Relaxed structures from a DFT study of Hg on Zn's site at the threading mixed (a+c) dislocation in ZnO (P63mc)

They can include metastable forms and reference structures, such as a clean host or a free molecule. Learned potentials proposed many of the starting structures, and made any amorphous part.

The defect in the dipole's cell (HgO336Zn335), relaxed in r2SCAN:
672
Lattice="19.4025 -19.5811 2.2742 19.1206 19.5811 -3.3933 0 0 10.4225" pbc="T T T"
O 21.896 9.297 -1.956
O 17.096 12.106 -2.01
O 23.551 12.124 -1.986
O 15.596 14.992 -1.957
O 20.343 12.104 -1.926
Zn 28.366 7.486 -1.752
O 18.888 14.915 -1.822
O 22.13 14.926 -1.817
Zn 13.813 10.286 -1.658
Zn 26.73 10.249 -1.607
O 17.652 17.718 -1.608
O 20.868 17.712 -1.606
Zn 15.411 7.353 -1.511
Zn 15.458 13.071 -1.462
Zn 25.161 7.48 -1.416
Zn 17.02 10.21 -1.423
Zn 23.516 10.258 -1.383
Zn 25.181 13.058 -1.401
Zn 26.895 4.735 -1.344
Zn 18.694 7.417 -1.306
Zn 21.954 7.453 -1.273
Zn 20.279 10.226 -1.325
Zn 18.711 13.015 -1.299
Zn 21.958 13.039 -1.28
Zn 17.247 15.819 -1.181
Zn 20.517 4.663 -1.098
Zn 23.741 4.677 -1.135
Zn 20.512 15.822 -1.126
Zn 35.779 0.891 -0.978
Zn 28.881 2.086 -1.02
Zn 32.64 1.168 -0.947
Zn 25.754 1.912 -0.896
Zn 19.269 18.615 -0.893
Zn 19.359 1.902 -0.817
Zn 22.56 1.899 -0.824
O 33.045 4.859 -0.802
Zn 30.649 -0.524 -0.72
Zn 21.33 -0.891 -0.482
Zn 24.526 -0.891 -0.506
Zn 27.693 -0.842 -0.509
O 8.455 1.94 -0.517
O 11.655 1.885 -0.532
Zn 34.644 3.769 -0.47
O 7.225 4.706 -0.289
Zn 26.581 -3.671 -0.159
Zn 13.011 0.556 -0.216
O 31.692 -4.405 -0.124
O 10.555 4.625 -0.126
O 9.032 7.478 -0.083
Zn 29.869 -3.546 0.039
Zn 3.656 0.912 0.027
Zn 6.851 0.929 0.01
Zn 10.03 0.875 -0.001
O 29.786 4.803 0.036
Zn 17.032 -3.745 0.149
O 10.696 10.32 0.06
Zn 28.382 -6.432 0.159
Hg 31.629 3.517 0.2
Zn 5.593 3.731 0.243
O 12.307 7.387 0.17
O 28.268 7.538 0.211
Zn 8.838 3.712 0.306
O 13.867 10.308 0.338
O 13.957 4.405 0.354
Zn 7.366 6.54 0.434
O 26.659 10.298 0.361
Zn 31.615 -6.328 0.472
Zn 12.127 3.57 0.516
O 15.47 7.362 0.488
O 15.503 13.112 0.528
O 12.339 -4.733 0.636
O 26.829 4.704 0.62
Zn 10.596 6.467 0.604
Zn 29.955 6.628 0.627
O 25.12 7.485 0.552
O 17.053 10.231 0.565
O 23.481 10.284 0.591
O 25.119 13.116 0.572
Zn 15.58 -6.58 0.683
O 33.829 -1.742 0.681
O 18.718 7.405 0.68
O 21.949 7.445 0.703
O 20.279 10.243 0.655
O 18.718 13.053 0.684
O 21.93 13.081 0.697
O 10.738 -7.492 0.801
O 17.248 4.55 0.78
O 23.734 4.644 0.84
Zn 12.231 9.279 0.797
Zn 28.333 9.386 0.821
O 17.263 15.881 0.808
Zn 33.327 -3.66 0.88
O 20.529 4.621 0.887
Zn 13.825 6.325 0.939
O 20.49 15.88 0.857
Zn 14.043 -3.939 1.042
O 35.772 0.984 1.007
O 32.598 1.283 1.044
O 28.951 1.957 0.957
Zn 13.796 12.198 0.965
O 25.786 1.847 1.088
Zn 26.781 6.597 1.091
Zn 15.397 9.265 1.075
Zn 25.123 9.352 1.136
O 19.234 18.683 1.086
O 7.587 -7.471 1.19
Zn 12.419 -6.597 1.219
O 9.293 -4.69 1.212
O 30.612 -0.579 1.235
O 16.169 1.719 1.187
O 19.378 1.829 1.169
O 22.585 1.843 1.159
Zn 28.473 3.839 1.181
Zn 17.065 12.102 1.209
Zn 17.075 6.471 1.258
Zn 23.582 6.538 1.331
Zn 18.655 9.296 1.254
Zn 21.908 9.324 1.279
Zn 20.333 12.102 1.304
Zn 23.562 12.13 1.252
Zn 15.561 14.947 1.25
Zn 10.814 -9.346 1.401
Zn 35.492 -0.936 1.41
Zn 15.581 3.624 1.36
Zn 20.346 6.523 1.38
Zn 18.871 14.885 1.401
Zn 22.117 14.906 1.416
O 6.195 -4.638 1.472
O 11.332 -1.951 1.516
O 21.349 -0.964 1.501
O 24.554 -0.96 1.474
O 27.716 -0.927 1.463
Zn 25.354 3.735 1.493
O 34.495 3.868 1.496
O 14.929 -1.371 1.559
O 18.128 -1.021 1.562
Zn 32.49 -0.699 1.622
Zn 18.897 3.724 1.56
Zn 22.155 3.733 1.588
Zn 17.638 17.66 1.617
Zn 20.847 17.675 1.622
Zn 9.247 -6.576 1.705
O 8.165 -1.825 1.657
O 12.968 0.584 1.739
Zn 10.943 -3.839 1.763
O 23.36 -3.753 1.788
O 26.627 -3.749 1.832
O 4.96 -1.836 1.75
Zn 27.438 1.002 1.807
Zn 30.653 1.433 1.848
Zn 34.255 1.951 1.823
O 20.14 -3.759 1.865
Zn 17.825 0.904 1.931
Zn 20.997 0.943 1.904
Zn 24.208 0.948 1.871
O 20.156 -14.891 2.031
O 23.365 -14.883 1.956
O 21.908 -6.546 2.035
O 25.151 -6.537 2.011
O 29.958 -3.651 2.044
O 3.675 0.956 2.009
O 6.878 0.981 1.99
O 10.048 0.951 1.971
O 21.904 -12.114 2.111
O 25.151 -12.096 2.082
O 23.572 -9.325 2.101
O 26.836 -9.299 2.144
O 28.424 -6.476 2.147
O 16.97 -3.881 2.11
Zn 7.819 -3.715 2.09
Zn 14.852 0.633 2.109
O 17.03 -14.827 2.226
O 20.344 -9.34 2.208
O 18.697 -6.588 2.228
Zn 4.624 -3.724 2.231
Zn 22.966 -1.854 2.217
Zn 26.163 -1.846 2.219
Zn 29.383 -1.733 2.199
O 5.611 3.779 2.228
Zn 19.86 -18.703 2.342
O 18.698 -12.089 2.279
Zn 19.771 -1.859 2.278
Zn 13.054 -1.462 2.341
Zn 9.826 -0.975 2.345
O 8.878 3.779 2.296
Zn 16.589 -1.971 2.376
Zn 6.583 -0.923 2.428
O 31.348 3.587 2.418
O 7.387 6.579 2.417
Zn 21.78 -15.882 2.544
O 17.12 -9.323 2.481
O 31.677 -6.326 2.476
Zn 21.772 -4.646 2.53
Zn 24.991 -4.63 2.503
Zn 3.359 -0.94 2.476
O 12.209 3.673 2.52
Zn 32.974 4.638 2.538
O 15.492 -12.059 2.615
O 15.489 -6.542 2.647
Zn 28.283 -4.551 2.626
O 10.637 6.503 2.592
O 29.844 6.53 2.596
Zn 18.611 -15.908 2.666
Zn 23.538 -13.057 2.677
Zn 25.203 -10.234 2.734
Zn 23.54 -7.443 2.679
Zn 26.781 -7.406 2.719
Zn 18.635 -4.691 2.71
Zn 11.732 1.738 2.687
Zn 2.077 1.852 2.734
Zn 5.282 1.882 2.704
Zn 8.491 1.872 2.715
Zn 20.326 -13.076 2.771
Zn 21.984 -10.266 2.772
Zn 28.44 -10.227 2.838
Zn 20.353 -7.471 2.796
O 12.274 9.282 2.793
O 28.257 9.322 2.788
O 13.917 -9.299 2.9
Zn 30.03 -7.356 2.921
O 13.845 -3.665 2.893
O 33.402 -3.576 2.888
Zn 7.238 4.675 2.936
O 13.879 6.323 2.943
Zn 17.151 -13.034 3.01
Zn 18.782 -10.254 2.961
O 13.852 12.192 2.966
O 12.309 -12.04 3.102
Zn 17.167 -7.463 3.089
Zn 31.586 -4.405 3.059
Zn 10.534 4.58 3.085
O 26.694 6.515 3.063
Zn 9.006 7.471 3.135
O 15.439 9.246 3.071
O 25.078 9.313 3.106
O 12.328 -6.503 3.187
Zn 15.505 -4.654 3.196
O 28.33 3.679 3.15
O 17.109 6.431 3.248
O 18.672 9.277 3.238
O 17.096 12.106 3.201
O 23.551 12.125 3.225
Zn 15.595 -10.234 3.306
Zn 30.011 4.7 3.267
O 23.536 6.479 3.307
O 21.895 9.298 3.255
Zn 10.652 10.324 3.274
O 20.343 12.104 3.285
O 15.594 14.993 3.253
O 10.727 -9.275 3.368
O 35.458 -0.866 3.388
O 15.645 3.545 3.367
O 20.339 6.477 3.361
Zn 12.241 7.374 3.379
Zn 28.354 7.486 3.45
O 18.888 14.915 3.389
O 22.13 14.926 3.394
Zn 13.988 -12.985 3.463
O 25.278 3.644 3.466
O 18.904 3.656 3.55
Zn 13.842 4.401 3.535
Zn 14.003 -7.461 3.552
O 32.418 -0.619 3.576
O 22.119 3.659 3.57
Zn 13.813 10.285 3.553
Zn 26.729 10.25 3.604
O 17.652 17.718 3.603
O 20.869 17.712 3.605
O 9.159 -6.499 3.673
O 10.802 -3.701 3.727
Zn 15.41 7.353 3.7
Zn 15.458 13.071 3.748
Zn 12.406 -10.206 3.762
O 27.356 0.894 3.795
O 30.584 1.287 3.803
O 34.216 2.07 3.792
Zn 25.156 7.483 3.795
Zn 17.019 10.21 3.788
Zn 23.515 10.259 3.828
Zn 25.181 13.058 3.81
Zn 12.508 -4.672 3.885
Zn 33.826 -1.869 3.903
O 17.784 0.831 3.908
O 20.951 0.864 3.884
O 24.141 0.86 3.853
Zn 26.871 4.739 3.862
Zn 18.692 7.417 3.905
Zn 21.951 7.454 3.938
Zn 20.278 10.227 3.886
Zn 18.711 13.015 3.912
Zn 21.958 13.039 3.931
Zn 10.837 -7.445 4.048
Zn 17.21 4.603 3.989
Zn 17.246 15.819 4.028
O 7.729 -3.633 4.062
O 14.773 0.579 4.069
Zn 20.513 4.664 4.114
Zn 23.731 4.679 4.079
Zn 20.512 15.822 4.084
O 4.568 -3.659 4.208
O 22.92 -1.925 4.196
O 26.125 -1.925 4.197
O 29.306 -1.893 4.188
Zn 35.745 0.896 4.24
Zn 28.876 2.09 4.209
O 19.864 -18.645 4.325
O 19.72 -1.934 4.255
O 12.966 -1.324 4.304
O 9.734 -0.882 4.332
Zn 32.525 1.281 4.265
Zn 25.748 1.911 4.319
Zn 19.27 18.616 4.318
Zn 7.63 -7.454 4.435
O 16.59 -2.1 4.353
O 6.511 -0.847 4.409
Zn 16.153 1.853 4.397
Zn 19.358 1.901 4.394
Zn 22.557 1.898 4.387
O 21.773 -15.834 4.525
Zn 9.327 -4.716 4.46
O 21.713 -4.692 4.505
O 24.963 -4.672 4.487
O 3.307 -0.875 4.456
Zn 30.655 -0.567 4.519
O 32.91 4.79 4.524
O 18.561 -15.84 4.643
O 28.289 -4.605 4.625
O 20.3 -13.041 4.745
O 23.537 -13.022 4.655
O 21.957 -10.25 4.746
O 25.206 -10.218 4.715
O 23.516 -7.453 4.656
O 26.793 -7.416 4.707
O 18.538 -4.754 4.677
Zn 6.192 -4.656 4.712
Zn 21.329 -0.893 4.729
Zn 24.526 -0.893 4.706
Zn 27.694 -0.845 4.699
O 2.026 1.908 4.711
O 5.238 1.938 4.683
O 8.454 1.94 4.694
O 11.654 1.885 4.679
Zn 34.583 3.764 4.733
O 28.47 -10.212 4.827
O 20.292 -7.486 4.765
Zn 11.251 -2.073 4.758
Zn 14.896 -1.297 4.791
Zn 18.111 -0.913 4.785
O 18.726 -10.25 4.929
O 30.084 -7.361 4.922
Zn 8.127 -1.876 4.887
O 7.222 4.706 4.922
O 17.094 -13.004 4.977
Zn 23.337 -3.689 5.016
Zn 4.933 -1.871 4.981
Zn 13.01 0.556 4.996
Zn 18.291 -17.741 5.094
O 17.074 -7.506 5.055
O 31.692 -4.408 5.089
Zn 20.141 -3.681 5.098
Zn 26.58 -3.674 5.052
O 10.554 4.624 5.086
O 9.031 7.477 5.128
Zn 23.394 -14.915 5.189
Zn 25.134 -6.488 5.242
O 15.348 -4.77 5.15
Zn 3.651 0.914 5.239
Zn 6.849 0.93 5.222
Zn 10.029 0.875 5.21
O 29.843 4.785 5.24
Zn 20.194 -14.932 5.271
Zn 21.935 -12.121 5.349
Zn 25.155 -12.099 5.313
O 15.507 -10.265 5.272
Zn 23.579 -9.301 5.335
Zn 21.914 -6.495 5.271
Zn 29.864 -3.561 5.256
O 10.695 10.319 5.271
O 13.879 -13.048 5.425
Zn 26.816 -9.281 5.371
Zn 28.38 -6.439 5.372
Zn 17.032 -3.746 5.361
O 12.307 7.386 5.382
O 28.254 7.539 5.415
Zn 17.05 -14.896 5.473
Zn 18.754 -12.116 5.524
Zn 20.378 -9.321 5.45
O 13.895 -7.515 5.517
Zn 18.735 -6.538 5.472
Zn 5.588 3.732 5.453
Zn 8.836 3.712 5.517
O 13.866 10.306 5.549
Zn 31.557 4.026 5.605
O 13.957 4.405 5.566
Zn 7.365 6.54 5.645
O 26.657 10.299 5.572
O 12.314 -10.261 5.727
Zn 17.182 -9.344 5.725
Zn 31.616 -6.331 5.683
Zn 12.127 3.57 5.728
O 15.47 7.362 5.699
O 15.504 13.106 5.738
Zn 15.568 -12.133 5.849
O 12.339 -4.734 5.847
O 26.844 4.71 5.828
Zn 10.595 6.467 5.816
Zn 29.933 6.645 5.829
O 25.116 7.486 5.764
O 17.054 10.228 5.776
O 23.48 10.284 5.802
O 25.118 13.116 5.783
Zn 15.579 -6.582 5.894
O 33.833 -1.741 5.903
O 18.718 7.404 5.891
O 21.948 7.444 5.914
O 20.278 10.242 5.866
O 18.719 13.052 5.895
O 21.93 13.08 5.908
O 10.738 -7.494 6.013
O 17.249 4.55 5.992
Zn 12.23 9.279 6.009
Zn 28.329 9.387 6.032
O 17.263 15.878 6.019
Zn 14.003 -9.357 6.146
Zn 33.326 -3.658 6.09
O 20.532 4.62 6.099
O 23.741 4.644 6.053
O 20.49 15.878 6.068
O 35.769 0.986 6.223
O 32.583 1.33 6.246
O 28.973 1.973 6.182
Zn 13.824 6.324 6.151
Zn 13.795 12.196 6.177
Zn 12.406 -12.109 6.341
Zn 14.043 -3.94 6.253
O 25.796 1.85 6.302
Zn 26.774 6.6 6.31
Zn 15.397 9.264 6.286
Zn 25.121 9.353 6.348
O 19.234 18.68 6.298
O 7.587 -7.47 6.401
Zn 12.419 -6.597 6.43
O 9.293 -4.69 6.423
O 16.17 1.719 6.398
O 19.38 1.829 6.381
O 22.589 1.843 6.371
Zn 28.486 3.848 6.385
Zn 17.067 12.098 6.421
O 30.611 -0.555 6.466
Zn 17.075 6.471 6.469
Zn 23.58 6.537 6.544
Zn 18.655 9.295 6.466
Zn 21.907 9.324 6.49
Zn 20.333 12.101 6.516
Zn 23.562 12.13 6.464
Zn 15.566 14.938 6.462
Zn 10.815 -9.347 6.614
Zn 35.496 -0.933 6.626
Zn 15.581 3.624 6.571
Zn 20.345 6.522 6.592
Zn 18.872 14.883 6.612
Zn 22.117 14.905 6.627
O 6.195 -4.638 6.684
O 11.332 -1.951 6.728
O 21.349 -0.963 6.713
O 24.555 -0.959 6.686
O 27.716 -0.927 6.67
Zn 25.366 3.738 6.703
O 34.551 3.871 6.692
O 14.929 -1.372 6.77
O 18.128 -1.022 6.773
Zn 32.498 -0.65 6.795
Zn 18.898 3.724 6.771
Zn 22.159 3.733 6.8
Zn 17.64 17.655 6.829
Zn 20.848 17.672 6.833
Zn 9.248 -6.577 6.916
O 8.165 -1.826 6.868
Zn 10.943 -3.84 6.974
O 23.359 -3.753 7
O 26.626 -3.748 7.043
O 4.96 -1.836 6.962
O 12.968 0.584 6.95
Zn 27.46 1.003 7.006
Zn 30.72 1.537 7.021
Zn 34.242 1.966 7.012
O 18.227 -17.676 7.069
O 20.14 -3.759 7.077
Zn 17.825 0.904 7.142
Zn 20.999 0.944 7.115
Zn 24.215 0.95 7.081
O 20.138 -14.892 7.243
O 23.357 -14.884 7.167
O 21.907 -6.547 7.247
O 25.151 -6.537 7.222
O 3.675 0.956 7.22
O 6.878 0.98 7.201
O 10.048 0.951 7.182
O 21.9 -12.116 7.322
O 25.149 -12.097 7.294
O 23.571 -9.326 7.312
O 16.969 -3.882 7.322
Zn 7.819 -3.715 7.301
O 29.957 -3.651 7.259
Zn 14.853 0.633 7.32
O 16.98 -14.832 7.438
O 20.342 -9.343 7.419
O 26.835 -9.3 7.356
O 18.696 -6.59 7.439
O 28.423 -6.476 7.36
Zn 4.624 -3.724 7.442
Zn 22.967 -1.853 7.428
Zn 26.166 -1.843 7.429
Zn 29.392 -1.726 7.404
O 5.614 3.779 7.438
O 18.691 -12.094 7.491
Zn 19.771 -1.859 7.489
O 31.38 3.705 7.463
O 8.879 3.779 7.507
Zn 19.846 -18.697 7.555
Zn 16.589 -1.971 7.587
Zn 13.054 -1.462 7.552
Zn 9.826 -0.975 7.556
Zn 6.584 -0.923 7.639
O 7.388 6.579 7.628
O 17.117 -9.326 7.691
O 31.677 -6.33 7.687
Zn 21.771 -4.646 7.741
Zn 24.99 -4.63 7.714
Zn 3.359 -0.94 7.687
O 12.21 3.673 7.731
Zn 33.078 4.684 7.702
Zn 21.767 -15.88 7.753
O 15.492 -12.063 7.814
Zn 28.281 -4.55 7.837
O 10.638 6.504 7.803
O 29.855 6.542 7.796
Zn 18.579 -15.901 7.868
Zn 23.536 -13.057 7.888
Zn 25.202 -10.235 7.946
Zn 23.54 -7.444 7.89
Zn 26.78 -7.406 7.931
O 15.488 -6.544 7.859
Zn 18.634 -4.692 7.921
Zn 11.732 1.739 7.898
Zn 2.077 1.852 7.943
Zn 5.282 1.882 7.914
Zn 8.491 1.873 7.926
Zn 20.322 -13.078 7.982
Zn 21.982 -10.267 7.983
Zn 28.439 -10.228 8.049
Zn 20.352 -7.472 8.007
O 12.273 9.283 8.005
O 28.258 9.319 7.999
O 13.915 -9.304 8.112
Zn 30.029 -7.358 8.132
O 13.845 -3.666 8.105
O 33.405 -3.591 8.097
Zn 7.239 4.676 8.147
Zn 17.147 -13.042 8.224
Zn 18.78 -10.258 8.17
O 13.879 6.323 8.154
O 13.851 12.194 8.178
O 12.293 -12.035 8.305
Zn 17.166 -7.465 8.299
Zn 31.585 -4.409 8.269
Zn 10.535 4.58 8.297
O 26.704 6.514 8.279
Zn 9.006 7.472 8.347
O 15.439 9.246 8.282
O 25.08 9.311 8.318
O 12.328 -6.505 8.398
Zn 15.504 -4.656 8.408
O 28.361 3.689 8.352
O 18.673 9.277 8.45
Zn 15.594 -10.237 8.518
Zn 30.036 4.723 8.494
O 17.11 6.431 8.459
O 23.54 6.479 8.519
Zn 10.652 10.326 8.485
Zn 13.987 -12.964 8.64
O 10.725 -9.276 8.581
O 35.457 -0.87 8.605
O 15.646 3.546 8.578
O 20.341 6.477 8.573
Zn 12.241 7.375 8.59
O 25.294 3.648 8.676
Zn 13.842 4.401 8.746
Zn 14.002 -7.464 8.763
O 32.413 -0.647 8.767
O 18.906 3.656 8.761
O 22.125 3.66 8.781
O 9.159 -6.499 8.884
O 10.802 -3.701 8.939
Zn 12.404 -10.207 8.978
O 27.366 0.896 8.998
O 30.656 1.37 9.011
O 34.257 2.075 8.995
Zn 12.508 -4.673 9.096
Zn 33.828 -1.893 9.101
O 17.785 0.832 9.119
O 20.953 0.866 9.095
O 24.146 0.863 9.063
Zn 17.211 4.603 9.2
Zn 10.836 -7.446 9.259
O 7.729 -3.633 9.273
O 14.774 0.58 9.28
O 4.568 -3.659 9.419
O 22.921 -1.923 9.407
O 26.127 -1.921 9.409
O 29.315 -1.87 9.395
O 19.865 -18.645 9.536
O 19.721 -1.933 9.467
O 12.967 -1.324 9.516
O 9.735 -0.882 9.543
Zn 7.63 -7.453 9.647
O 16.591 -2.098 9.564
O 6.512 -0.847 9.621
Zn 16.154 1.853 9.608
O 21.781 -15.835 9.733
Zn 9.327 -4.716 9.671
O 21.714 -4.69 9.716
O 24.964 -4.669 9.698
O 3.308 -0.876 9.668
O 18.581 -15.839 9.844
O 28.294 -4.595 9.836
O 23.539 -13.021 9.866
O 25.208 -10.216 9.926
O 23.518 -7.452 9.867
O 26.795 -7.412 9.918
O 18.54 -4.752 9.888
Zn 6.193 -4.656 9.924
O 2.034 1.908 9.921
O 5.241 1.938 9.894
O 20.304 -13.038 9.956
O 21.959 -10.249 9.957
O 28.471 -10.211 10.038
O 20.294 -7.483 9.975
Zn 11.252 -2.074 9.969
Zn 14.897 -1.296 10.003
Zn 18.112 -0.912 9.996
O 18.73 -10.244 10.138
O 30.084 -7.359 10.133
Zn 8.128 -1.877 10.099
O 17.098 -12.994 10.19
Zn 23.338 -3.687 10.227
Zn 4.933 -1.872 10.192
Zn 18.29 -17.736 10.298
O 17.076 -7.501 10.266
Zn 20.142 -3.679 10.309
Zn 23.399 -14.914 10.4
O 15.349 -4.768 10.362
Zn 20.207 -14.93 10.481
Zn 25.156 -12.098 10.524
O 15.514 -10.254 10.483
Zn 23.581 -9.299 10.547
Zn 21.916 -6.493 10.482
Zn 25.135 -6.486 10.453
O 13.889 -12.998 10.597
Zn 21.938 -12.119 10.56
Zn 26.817 -9.278 10.582
Zn 17.089 -14.886 10.685
Zn 18.76 -12.109 10.735
Zn 20.382 -9.318 10.661
O 13.896 -7.511 10.727
Zn 18.738 -6.535 10.683
O 12.316 -10.257 10.943
Zn 17.189 -9.338 10.937
Zn 15.577 -12.118 11.072
Zn 14.006 -9.353 11.357
Zn 12.423 -12.106 11.559
O 18.249 -17.673 12.276
